First-principles data

When an O atom (bonded to 2 In, 1 Ga and 1 Zn; to 1 In, 1 Ga and 1 Zn without the defect; 3.36 Å from the defect) at interstitial H (charge -1; as a hydroxyl; nearest metals Zn at 2.6 Å, In at 2.6 Å, In at 2.7 Å, Ga at 3.0 Å and In at 3.4 Å) in a-InGaZnO4 cooled at a rate of 270 × 10¹² K/s is calculated with r²SCAN (remark: not checked against measurements; a learned potential made the glass; metals trap two of the electrons, and in HSE06 such forms are almost never as stable as charge +1; without the cell's charged background, about 0.2 eV higher per unit of positive charge; with the core hole its sign may differ), the initial-state O 1s binding-energy shift (relative to its element's mean in the defect-free film) is -0.02 eV and the initial-state O 1s binding-energy shift (relative to the same atom without the defect) is 0.23 eV.